First-principles data

DD-r²SCAN gives La on Al's site next to interstitial O in α-Al2O3 (R-3c) (in its lowest form at each charge) (remark: the supercell may bias an open shell's anisotropy; not checked against measurements) a sensitivity of the defect formation energy to biaxial tensile strain in the (001) plane, charge state +1, electron chemical potential at the VBM of -814 meV/%, a rate of change of the formation energy with uniaxial-stress tensile strain along [100], q = +1, Fermi energy at the valence band edge, lowest value over orientations of -329 meV/% and a max. dE_f/dε over orientations (uniaxial stress ∥ [100], tensile ε > 0, q = +1, E_F = E_VBM) of -229 meV/%. HSE06 predicts that Ga on Si's site next to interstitial Li in α-quartz SiO2 (P3221) (in its lowest form at each charge) (remark: the supercell may bias an open shell's anisotropy; not checked against measurements) has a sensitivity of the defect formation energy to biaxial tensile strain in the (001) plane, charge state +1, electron chemical potential at the VBM of -62 meV/%, a rate of change of the formation energy with uniaxial-stress tensile strain along [100], q = +1, Fermi energy at the valence band edge, lowest value over orientations of -44 meV/% and a max. dE_f/dε over orientations (uniaxial stress ∥ [100], tensile ε > 0, q = +1, E_F = E_VBM) of -9 meV/%. HSE06 gives an Al_Si-V_O pair in HfSiO4 (I4_1/amd, #141) (in its lowest form at each charge) (remark: the supercell may bias an open shell's anisotropy; not checked against measurements) a biaxial strain coefficient of the formation energy, (001) plane, tensile strain positive, charge state q = 0 of 7 meV/%, a dE_f/dε for uniaxial stress ∥ [100] (ε > 0 in tension, q = 0, min. over orientations) of -4 meV/% and a strain derivative of the defect formation energy for uniaxial stress along [100] (tensile strain positive), charge state 0, maximum over defect orientations of 10 meV/%. DD-r²SCAN gives La on Hf's site next to a vacancy of O in monoclinic HfO2 (P21/c) (in its lowest form at each charge) (remark: the supercell may bias an open shell's anisotropy; not checked against measurements) a biaxial strain coefficient of the formation energy, (001) plane, tensile strain positive, charge state q = 0 of -158 meV/% and a ∂E_form/∂ε for [100] uniaxial loading with free lateral relaxation, tensile strain positive, charge 0 of -43 meV/%. r²SCAN predicts that Ca on Ga's site next to N on O's site in β-Ga2O3 (C2/m) (in its lowest form at each charge) (remark: the supercell may bias an open shell's anisotropy; not checked against measurements) has a sensitivity of the defect formation energy to biaxial tensile strain in the (001) plane, charge state +3, electron chemical potential at the VBM of -222 meV/% and a dE^f/dε under [100] uniaxial tension, charge state +3, E_F = E_V of 4 meV/%. DD-r²SCAN gives a B_Mg-Na_Mg pair in rock-salt MgO (in its lowest form at each charge) (remark: the supercell may bias an open shell's anisotropy; not checked against measurements) a (dE_f/dε_∥)_min over orientations, (001) biaxial strain, tension positive, q = +1, E_F = E_VBM of -161 meV/%, a (dE_f/dε_∥)_max over orientations, (001) biaxial strain, tension positive, q = +1, E_F = E_VBM of -113 meV/%, a rate of change of the formation energy with uniaxial-stress tensile strain along [110], q = +1, Fermi energy at the valence band edge, lowest value over orientations of -95 meV/% and a max. dE_f/dε over orientations (uniaxial stress ∥ [110], tensile ε > 0, q = +1, E_F = E_VBM) of -25 meV/%.